With LAK on r²SCAN geometries, we obtain for an H atom (neighbours Zn at 1.63 Å (which has 3 O), Zn at 1.68 Å (4 O); nearest O at 2.56 and 2.79 Å) at an O vacancy holding one H (charge 0; as H on metal; the missing O was bonded to 2 In and 2 Zn; nearest metals Zn at 1.7 Å, Zn at 1.8 Å, Ga at 2.7 Å, In at 2.7 Å and Ga at 3.3 Å) in melt-quenched amorphous InGaZnO$_{4}$ (quench rate 270 K/ps) (remark: not checked against measurements; a learned potential made the glass; it may ionize in a larger cell; this form is never the stable one in HSE06) an A$_{iso}$(¹H) of 8.1 MHz, a weakest principal hyperfine coupling to the hydrogen-1 nucleus of 7.2 MHz, a principal hyperfine parameter A$_{ii}$ of ¹H (second largest in magnitude) of 7.4 MHz and a ¹H hyperfine interaction along the principal axis of strongest coupling of 9.5 MHz. Calculations on an H atom (neighbours Ga at 1.71 Å (which has 4 O), Zn at 1.74 Å (3 O); nearest O at 2.61 and 2.64 Å) at an O vacancy holding one H (charge 0; as H on metal; the missing O was bonded to 2 Ga and 1 Zn; nearest metals Ga at 1.8 Å, Zn at 2.0 Å, Ga at 2.2 Å, Ga at 2.6 Å and Ga at 2.8 Å) in amorphous oxide of Ga and Zn in the atomic ratio 5:1 with HSE06 on r²SCAN geometries (remark: not checked against measurements; a learned potential made the glass; it may ionize in a larger cell; this form is never the stable one in HSE06) yield an A$_{iso}$(¹H) of 101 MHz, a weakest principal hyperfine coupling to the hydrogen-1 nucleus of 96.0 MHz, a principal hyperfine parameter A$_{ii}$ of ¹H (second largest in magnitude) of 97.0 MHz and a ¹H hyperfine interaction along the principal axis of strongest coupling of 111 MHz.